When CaMg₂Al₂N₄ (Cm) is calculated with r2SCAN, the bulk modulus divided by modulus of rigidity is 1.69, the longitudinal sound velocity v_L is 9.00 km s⁻¹, the transverse sound velocity is 5.17 km s⁻¹, the Debye velocity is 5.75 km s⁻¹, the Debye temp. is 748 K and the theoretical minimum κ_L is 2.1 W/m·K. When MnInTiSe₃ (P2₁/m) is calculated with r2SCAN, the bulk modulus divided by modulus of rigidity is 1.67, the longitudinal sound velocity v_L is 3.16 km s⁻¹, the transverse sound velocity is 1.82 km s⁻¹, the Debye velocity is 2.02 km s⁻¹, the Debye temp. is 211 K and the theoretical minimum κ_L is 0.46 W/m·K. We ran r2SCAN on SrNi₂Zn (R3̄m) (remark: metallic, and in good metals electrons carry most of the heat) and found that its bulk modulus divided by modulus of rigidity is 2.23, its longitudinal sound velocity v_L is 4.38 km s⁻¹, its transverse sound velocity is 2.32 km s⁻¹, its Debye velocity is 2.59 km s⁻¹, its Debye temp. is 288 K and its theoretical minimum κ_L is 0.70 W/m·K. When SrPd2Au3 (P6/mmm) is calculated with r2SCAN (remark: metallic, and in good metals electrons carry most of the heat), the bulk modulus divided by modulus of rigidity is 2.58, the longitudinal sound velocity v_L is 3.76 km s⁻¹, the transverse sound velocity is 1.90 km s⁻¹, the Debye velocity is 2.13 km s⁻¹, the Debye temp. is 233 K and the theoretical minimum κ_L is 0.57 W/m·K. When La₄Pb₃ (I4̄3d) is calculated with r2SCAN (remark: metallic, and in good metals electrons carry most of the heat), the bulk modulus divided by modulus of rigidity is 1.73, the longitudinal sound velocity v_L is 3.21 km s⁻¹, the transverse sound velocity is 1.84 km s⁻¹, the Debye velocity is 2.04 km s⁻¹, the Debye temp. is 186 K and the theoretical minimum κ_L is 0.36 W/m·K. We ran r2SCAN on Hf2V3P2 (C2/m) (remark: metallic, and in good metals electrons carry most of the heat) and found that its bulk modulus divided by modulus of rigidity is 1.65, its longitudinal sound velocity v_L is 5.98 km s⁻¹, its transverse sound velocity is 3.46 km s⁻¹, its Debye velocity is 3.84 km s⁻¹, its Debye temp. is 464 K and its theoretical minimum κ_L is 1.2 W/m·K. We ran r2SCAN on CsPr(CO₃)₂ (P1̄) and found that its bulk modulus divided by modulus of rigidity is 2.27, its longitudinal sound velocity v_L is 4.09 km s⁻¹, its transverse sound velocity is 2.15 km s⁻¹, its Debye velocity is 2.41 km s⁻¹, its Debye temp. is 290 K and its theoretical minimum κ_L is 0.76 W/m·K. When ZnNiP₂O₇ (P1̄) is calculated with r2SCAN+U, the bulk modulus divided by modulus of rigidity is 2.27, the longitudinal sound velocity v_L is 6.76 km s⁻¹, the transverse sound velocity is 3.56 km s⁻¹, the Debye velocity is 3.99 km s⁻¹, the Debye temp. is 536 K and the theoretical minimum κ_L is 1.6 W/m·K.